crystal & symmetry & system & theory & remark & defect formation energy at mid-gap [eV] \\
\hline
tetragonal Sn2ZnMgAs4 & I-4, No. 82 & Zn-on-Mg antisite, under the most favorable growth conditions for the defect & r2SCAN+rVV10 with HSE06 band edges & - & 0.00 \\
monoclinic HgCu2GeSeS3 & Cm, No. 8 & F at the Se position, under the most favorable growth conditions for the defect & r2SCAN with HSE06 band edges & further charges may be stable & 0.82 \\
trigonal ScCuS2 & P3m1, No. 156 & Cu monovacancy, under the most favorable growth conditions for the defect & r2SCAN with HSE06 band edges & - & -0.26 \\
monoclinic calcium thiocyanate & C2/c, No. 15 & interstitial H, under the most favorable growth conditions for the defect & r2SCAN with HSE06 band edges & - & 1.81 \\